* ordered Mg$_{0.5}$Zn$_{0.5}$SnAs$_2$ (space group #82): r²SCAN lowest q = 0 optical phonon frequency ν$_{opt}$ (minus sign if imaginary) 65.30 1/cm
* BeHg2ZnTe4 (space group R3m), +1.2% biaxial strain in the (10-10) plane: r²SCAN lowest q = 0 optical phonon frequency ν$_{opt}$ (minus sign if imaginary) 17.88 1/cm
* ordered Cd$_{0.75}$Hg$_{0.25}$S$_{0.75}$Te$_{0.25}$ (space group #160): LC-ωPBE lowest q = 0 optical phonon frequency ν$_{opt}$ (minus sign if imaginary) 35.66 1/cm
* SrC2 (space group P42/mnm): rVV10 lowest q = 0 optical phonon frequency ν$_{opt}$ (minus sign if imaginary) -75.71 1/cm
* Au4Ag3 (space group I4/mmm): GGA-PBEsol lowest q = 0 optical phonon frequency ν$_{opt}$ (minus sign if imaginary) 37.93 1/cm
* Sc2RhPd (space group Fm-3m): PET-MAD-S 1.6 (machine-learned potential) lowest q = 0 optical phonon frequency ν$_{opt}$ (minus sign if imaginary) 117.3 1/cm
* LiAgIn$_2$Te$_4$ (space group #82): r²SCAN lowest q = 0 optical phonon frequency ν$_{opt}$ (minus sign if imaginary) 36.06 1/cm
* EuRhGa (space group #129): r²SCAN lowest q = 0 optical phonon frequency ν$_{opt}$ (minus sign if imaginary) 76.85 1/cm